DFT results

With r2SCAN meta-GGA, we obtain for YBi(PO4)2 [No. 119] (remark: signs depend on the cell's orientation) a Pockels coefficient (r13) of 2.74 pm/V and a Pockels coefficient (r51) of 0.22 pm/V.

With r2SCAN+SOC, we obtain for stannite-type AZTS (remark: The undoped crystal's own electrons and holes change the coefficient by 10 μV/K or more up to 10¹⁸ per cm³ at 600 K and up to 10¹⁹ at 900 K, and the second set's often at heavier doping and lower temperature too. Those values, of which some even have their sign reversed, hang on the gap, and on giving electrons and holes the same relaxation time. r2SCAN usually makes a gap too narrow. HSE06 gives these bands a gap of 1.34 eV) a undoped conductivity over relaxation time (a, 600 K) of 0.0095 ×10¹⁸ per Ω m s, a undoped conductivity over relaxation time (a, 900 K) of 0.15 ×10¹⁸ per Ω m s, a undoped conductivity over relaxation time (c, 600 K) of 0.0070 ×10¹⁸ per Ω m s and a undoped conductivity over relaxation time (c, 900 K) of 0.11 ×10¹⁸ per Ω m s.